ZnSnAsP (001) in #24 (outermost layer half a layer of As, subsurface Sn) was studied in r²SCAN, where its out-of-plane displacement of outer arsenic atoms (positive away from the slab centre) equals 0.06 Å.
A silicon-on-hafnium antisite adjacent to a missing hafnium atom in hafnon (HfSiO$_{4}$) was studied in HSE, where its E$_{bind}$ (neutral defects, positive means attraction) equals 2.00 eV.
The (10-12) surface of RbPbIO6 in P6322 (ending in O over O and 2 O) was studied in r²SCAN, where its out-of-plane displacement of outer oxygen atoms (positive away from the slab centre) equals -0.28 Å.
Within r²SCAN, the dilute limit of Mo doping in Mg$_{2}$Pt in #140 (remark: it replaces Mg; with a chemical potential of -0.34 eV for the replaced atom) is found to have a dissolution energy from the elemental solute of 2.22 eV.
NaBeB$_{3}$O$_{6}$ (110) in #33 (outermost layer O, subsurface Na, from the bulk band edges) was studied in HSE, where its valence band maximum below the vacuum level equals 8.69 eV.
A missing selenium atom in Mg$_{2}$ZnSe$_{2}$S in #36 was studied in HSE, where its (2+/0) thermodynamic transition level above the valence band edge equals 2.02 eV, its (2+/0) thermodynamic transition level below the conduction band edge equals 1.51 eV, its (0/-) thermodynamic transition level above the valence band edge equals 3.53 eV and its (0/-) thermodynamic transition level below the conduction band edge equals 0.01 eV.
Within r²SCAN, dilute substitutional yttrium on the molybdenum site in Mo$_{15}$S$_{19}$ in #176 (remark: with a chemical potential of 0.0 eV for the replaced atom) is found to have a dissolution energy from the elemental solute of -2.84 eV.
Within HSE, the (010) surface of Ca3Ga2As4 in Pnnm (ending in Ca over As, from the bulk band edges) is found to have a valence band maximum below the vacuum level of 3.06 eV.